Computed values

LiRh2Si2 (P4/mbm, no. 127) was studied in DFT-r2SCAN, where its DOS within ~0.4 eV of EF equals 0.234 states/eV per atom.

Within TPSS, ordered Hf0.5Ti0.5MoSi2 (Pmm2, no. 25) is found to have a DOS within ~0.4 eV of EF of 0.525 states/eV per atom.

A neutral oxygen interstitial in tantalum metal (Im-3m, no. 229) (32-atom cell) was studied in DFT-PBE, where its DOS within ~0.4 eV of EF equals 1.139 states/eV per atom.

Within DFT-PBEsol, a neutral cobalt vacancy in CoCuAl2 (P4/mmm, no. 123) (32-atom cell) is found to have a DOS within ~0.4 eV of EF of 0.385 states/eV per atom and a max. atomic spin moment ms of 0.001 μB.

Within DFT-PBEsol, As substituting for Si in LaRuSi (P4/nmm) (1 in 8) is found to have a DOS within ~0.4 eV of EF of 0.660 states/eV per atom.

tungsten was studied in AM05, where its DOS within ~0.4 eV of EF equals 0.474 states/eV per atom.

Within DFT (LDA), Ni substituting for Cu in TiCuAl4 (I4/mmm) (1 in 4) (remark: doubtful) is found to have a DOS within ~0.4 eV of EF of 0.775 states/eV per atom.

A neutral aluminum vacancy in Hf2W2AlC3 (P-3m1, no. 164) (48-atom cell) was studied in DFT-PBE, where its DOS within ~0.4 eV of EF equals 0.361 states/eV per atom.

Within DFT-PBEsol, a neutral aluminum vacancy in Zr2AlC MAX phase (P6_3/mmc, no. 194) (32-atom cell) is found to have a DOS within ~0.4 eV of EF of 0.468 states/eV per atom.

A substitutional phosphorus impurity at the germanium site in Si2CGe (P3m1, no. 156) (11.1% P) was studied in DFT-PBEsol, where its DOS within ~0.4 eV of EF equals 0.247 states/eV per atom.

A neutral nitrogen vacancy in InBNSb (R3m, no. 160) (28-atom cell) was studied in optB88-vdW, where its DOS within ~0.4 eV of EF equals 0.152 states/eV per atom.

ordered Sn0.25Si0.25Ge0.5 (P3m1, no. 156) was studied in DFT-r2SCAN, where its DOS within ~0.4 eV of EF equals 0.049 states/eV per atom.

Within DFT-r2SCAN, a neutral silicon vacancy in Pb3Si2C (I-4m2, no. 119) (30-atom cell) is found to have a DOS within ~0.4 eV of EF of 0.248 states/eV per atom.

Within vdW-DF-cx, NbMoS4 (Cm, no. 8) (remark: doubtful) is found to have a DOS within ~0.4 eV of EF of 0.439 states/eV per atom.

Within TPSS, a neutral Co-on-Cu antisite (next to 8 Al and 3 Co) in CoAgCu2Al6 (P3m1) (30-atom cell) is found to have a DOS within ~0.4 eV of EF of 0.244 states/eV per atom.

A substitutional cadmium impurity at the silver site in AgAl3 (C2/m, no. 12) (1 in 9) was studied in DFT-r2SCAN (remark: doubtful), where its DOS within ~0.4 eV of EF equals 0.305 states/eV per atom.

TaMoSSe3 (P3m1, no. 156) was studied in PBE+D3(BJ) (remark: doubtful), where its DOS within ~0.4 eV of EF equals 0.379 states/eV per atom.

Within DFT-PBE, a two-dimensional crystal of Cu2SO (remark: doubtful: the average over energy may be far from the value at the Fermi level itself, and can even change the other way) is found to have a DOS within ~0.4 eV of EF of 0.443 states/eV per atom.

Within DFT-PBEsol, a neutral Si-on-Co antisite in fluorite-type CoSi2 (Fm-3m) (24-atom cell) is found to have a DOS within ~0.4 eV of EF of 0.248 states/eV per atom.

Ti3NbB4 (Pm, no. 6) (under -2.4% of biaxial strain in the (010) plane (on the ordered crystal's own axes)) was studied in DFT-PBE, where its DOS within ~0.4 eV of EF equals 0.476 states/eV per atom.

GaNb4Se8 (F-43m, no. 216) was studied in DFT-PBEsol (remark: doubtful), where its DOS within ~0.4 eV of EF equals 0.468 states/eV per atom.

Within DFT-r2SCAN, Ir4C (Pm-3m) is found to have a DOS within ~0.4 eV of EF of 1.150 states/eV per atom.

A neutral Li vacancy (next to 4 Ag and 4 Li) in Li2AgAl (F-43m) (32-atom cell) was studied in WC, where its DOS within ~0.4 eV of EF equals 0.334 states/eV per atom.

Co2NiRuSi8 (Pmm2, no. 25) was studied in DFT (LDA), where its DOS within ~0.4 eV of EF equals 0.376 states/eV per atom.